clean GaN(10-10), ordered monolayer of the sulfonic acid C12H26O3S (R-SO3H → RSO3* + H*, R = dodecyl, H* on a surface anion), 2.43 × 10¹⁴ molecules/cm², 2 per cell by optB88-vdW on rev-vdW-DF2 geometries (remark: not checked against measurements) => monolayer formation energy per molecule from the uncoated substrate and the vapor (negative values favorable) -5.15 eV
Ta(110) (clean surface), ordered monolayer of the sulfonic acid C18H38O3S (R-SO3H → RSO3* + ½ H2, R = octadecyl), 4.35 × 10¹⁴ molecules/cm², 1 per cell by optB88-vdW on rev-vdW-DF2 geometries (remark: not checked against measurements) => monolayer formation energy per molecule from the uncoated substrate and the vapor (negative values favorable) -4.63 eV
Ag(111) (clean surface), ordered monolayer of the thiol C12H23F3S (R-SH → RS* + ½ H2, R = 12,12,12-trifluorododecyl), 4.63 × 10¹⁴ molecules/cm², 1 per cell by optB88-vdW on rev-vdW-DF2 geometries (remark: not checked against measurements; without the metal adatoms that real thiolates bind) => monolayer formation energy per molecule from the uncoated substrate and the vapor (negative values favorable) -2.15 eV
clean AlN(10-10), ordered monolayer of the thiol C4H10S (R-SH → RS* + H*, R = butyl, H* on a surface anion), 4.32 × 10¹⁴ molecules/cm², 2 per cell by optB88-vdW on rev-vdW-DF2 geometries (remark: not checked against measurements) => monolayer formation energy per molecule from the uncoated substrate and the vapor (negative values favorable) -3.38 eV
clean NiAl(110), ordered monolayer of the thiol C6HF5S (R-SH → RS* + ½ H2, R = pentafluorophenyl), 4.33 × 10¹⁴ molecules/cm², 2 per cell by BEEF-vdW on rev-vdW-DF2 geometries (remark: not checked against measurements) => monolayer formation energy per molecule from the uncoated substrate and the vapor (negative values favorable) -0.91 eV, Φ_bare 4.89 eV
bare rutile SnO2(110), ordered monolayer of the alcohol C4H10O (R-OH → RO* + H*, R = butyl, H* on a surface anion), 3.11 × 10¹⁴ molecules/cm², 2 per cell by BEEF-vdW on rev-vdW-DF2 geometries (remark: not checked against measurements; sensitive to the slab's thickness) => monolayer formation energy per molecule from the uncoated substrate and the vapor (negative values favorable) -1.55 eV
bare wurtzite ZnO(10-10), ordered monolayer of the amine C18H39N (R-NH2 → RNH2*, R = octadecyl), 4.47 × 10¹⁴ molecules/cm², 3 per cell by r2SCAN+rVV10 on rev-vdW-DF2 geometries (remark: not checked against measurements) => monolayer formation energy per molecule from the uncoated substrate and the vapor (negative values favorable) -2.89 eV
Co(0001) (clean surface), ordered monolayer of the thiol C11H25NS (R-SH → RS* + ½ H2, R = 11-aminoundecyl), 3.81 × 10¹⁴ molecules/cm², 1 per cell by rev-vdW-DF2 (remark: not checked against measurements) => monolayer formation energy per molecule from the uncoated substrate and the vapor (negative values favorable) -2.67 eV, ΔE_rxn per unit area (vs uncoated surface + gas, negative if exothermic) -10.2 eV/nm², Φ_bare 5.22 eV
bare rutile GeO2(110), ordered monolayer of the phosphonic acid C18H39O3P (R-PO(OH)2 → RPO3H* + H*, R = octadecyl, H* on a surface anion), 2.8 molecules per nm², 1 per cell by optB88-vdW on rev-vdW-DF2 geometries (remark: not checked against measurements; sensitive to the slab's thickness) => monolayer formation energy per molecule from the uncoated substrate and the vapor (negative values favorable) -5.07 eV
Rh(111) (clean surface), ordered monolayer of the phosphonic acid C18H39O3P (R-PO(OH)2 → RPO3H* + ½ H2, R = octadecyl), 4.02 × 10¹⁴ molecules/cm², 1 per cell by r2SCAN+rVV10 on rev-vdW-DF2 geometries (remark: not checked against measurements) => monolayer formation energy per molecule from the uncoated substrate and the vapor (negative values favorable) -3.24 eV, Φ_bare 5.25 eV
Al(111) (clean surface), ordered monolayer of the phosphonic acid C6H6F9O3P (R-PO(OH)2 → RPO3H* + ½ H2, R = 1H,1H,2H,2H-perfluorohexyl), 3.63 × 10¹⁴ molecules/cm², 1 per cell by BEEF-vdW on rev-vdW-DF2 geometries (remark: not checked against measurements; a thicker slab binds a little more weakly) => monolayer formation energy per molecule from the uncoated substrate and the vapor (negative values favorable) -2.76 eV
Si(110), with one H on each top Si atom, ordered monolayer of the alkene C12H7F17 (Si-H* + R-CH=CH2 → Si-CH2CH2R*, R = 1H,1H,2H,2H-perfluorodecyl), 2.39 molecules per nm², 1 per cell by BEEF-vdW on rev-vdW-DF2 geometries (remark: not checked against measurements) => monolayer formation energy per molecule from the uncoated substrate and the vapor (negative values favorable) -1.99 eV
bare RuO2(110), ordered monolayer of the phosphonic acid C6H7O3P (R-PO(OH)2 → RPO3H* + H*, R = phenyl, H* on a surface anion), 2.55 molecules per nm², 1 per cell by BEEF-vdW on rev-vdW-DF2 geometries (remark: not checked against measurements; r2SCAN+rVV10's magnetism here may be an artefact; without spin, though the layer may be magnetic) => monolayer formation energy per molecule from the uncoated substrate and the vapor (negative values favorable) -3.14 eV
Pt(111) (clean surface), ordered monolayer of the phosphonic acid C11H26NO3P (R-PO(OH)2 → RPO3H* + ½ H2, R = 11-aminoundecyl), 3.75 × 10¹⁴ molecules/cm², 1 per cell by r2SCAN+rVV10 on rev-vdW-DF2 geometries (remark: not checked against measurements) => monolayer formation energy per molecule from the uncoated substrate and the vapor (negative values favorable) -2.03 eV, Φ_bare 5.84 eV
bare rutile TiO2(110), ordered monolayer of the amine C6H7N (R-NH2 → RNH2*, R = phenyl), 3.49 × 10¹⁴ molecules/cm², 2 per cell by optB88-vdW on rev-vdW-DF2 geometries (remark: not checked against measurements; sensitive to the slab's thickness) => monolayer formation energy per molecule from the uncoated substrate and the vapor (negative values favorable) -1.63 eV
bare W(110), ordered monolayer of the phosphonic acid C18H39O3P (R-PO(OH)2 → RPO3H* + ½ H2, R = octadecyl), 4.04 molecules per nm², 2 per cell by r2SCAN+rVV10 on rev-vdW-DF2 geometries (remark: not checked against measurements) => monolayer formation energy per molecule from the uncoated substrate and the vapor (negative values favorable) -4.38 eV, Φ_bare 5.02 eV
clean RuAl(110), ordered monolayer of the phosphonic acid C18H39O3P (R-PO(OH)2 → RPO3H* + ½ H2, R = octadecyl), 3.99 × 10¹⁴ molecules/cm², 1 per cell by optB88-vdW on rev-vdW-DF2 geometries (remark: not checked against measurements; r2SCAN+rVV10's magnetism here may be an artefact) => monolayer formation energy per molecule from the uncoated substrate and the vapor (negative values favorable) -4.07 eV
Nb(110) (clean surface), ordered monolayer of the thiol C18H38S (R-SH → RS* + ½ H2, R = octadecyl), 3.72 × 10¹⁴ molecules/cm², 2 per cell by rev-vdW-DF2 (remark: not checked against measurements) => monolayer formation energy per molecule from the uncoated substrate and the vapor (negative values favorable) -4.17 eV, ΔE_rxn per unit area (vs uncoated surface + gas, negative if exothermic) -15.5 eV/nm², Φ_bare 4.70 eV
clean (001) surface of monoclinic HfO2, ordered monolayer of the alcohol C10H5F17O (R-OH → RO* + H*, R = 1H,1H,2H,2H-perfluorodecyl, H* on a surface anion), 2.53 × 10¹⁴ molecules/cm², 2 per cell by rev-vdW-DF2 (remark: not checked against measurements; the surface may rebuild to a lower form) => monolayer formation energy per molecule from the uncoated substrate and the vapor (negative values favorable) -2.91 eV, ΔE_rxn per unit area (vs uncoated surface + gas, negative if exothermic) -7.3 eV/nm²
Ir(111) (clean surface), ordered monolayer of the thiol C7H8S (R-SH → RS* + ½ H2, R = benzyl), 3.93 × 10¹⁴ molecules/cm², 2 per cell by optB88-vdW on rev-vdW-DF2 geometries (remark: not checked against measurements; a thicker slab probably binds a little more strongly) => monolayer formation energy per molecule from the uncoated substrate and the vapor (negative values favorable) -2.22 eV
hydroxylated α-Al2O3(1-102) with 4.1 terminal and 4.1 bridging OH per nm², ordered monolayer of the silanetriol C4H12O3Si (O-H* + R-Si(OH)3 → O-Si(OH)2R* + H2O, R = butyl), 4.11 × 10¹⁴ molecules/cm², 1 per cell by BEEF-vdW on rev-vdW-DF2 geometries (remark: not checked against measurements; the silanes aren't cross-linked) => monolayer formation energy per molecule from the uncoated substrate and the vapor (negative values favorable) -1.55 eV
Ru(0001) (clean surface), ordered monolayer of the phosphonic acid C6H6F9O3P (R-PO(OH)2 → RPO3H* + ½ H2, R = 1H,1H,2H,2H-perfluorohexyl), 2.27 × 10¹⁴ molecules/cm², 1 per cell by BEEF-vdW on rev-vdW-DF2 geometries (remark: not checked against measurements) => monolayer formation energy per molecule from the uncoated substrate and the vapor (negative values favorable) -1.56 eV, Φ_bare 5.23 eV
Au(111) (clean surface), ordered monolayer of the carboxylic acid C13H23F3O2 (R-COOH → RCOO* + ½ H2, R = 12,12,12-trifluorododecyl), 3.43 × 10¹⁴ molecules/cm², 1 per cell by r2SCAN+rVV10 on rev-vdW-DF2 geometries (remark: not checked against measurements; without the herringbone reconstruction) => monolayer formation energy per molecule from the uncoated substrate and the vapor (negative values favorable) -0.77 eV, Φ_bare 5.26 eV
Pd(111) (clean surface), ordered monolayer of the amine C18H39N (R-NH2 → RNH2*, R = octadecyl), 5.09 × 10¹⁴ molecules/cm², 1 per cell by r2SCAN+rVV10 on rev-vdW-DF2 geometries (remark: not checked against measurements; r2SCAN+rVV10's magnetism here may be an artefact) => monolayer formation energy per molecule from the uncoated substrate and the vapor (negative values favorable) -2.31 eV, Φ_bare 5.34 eV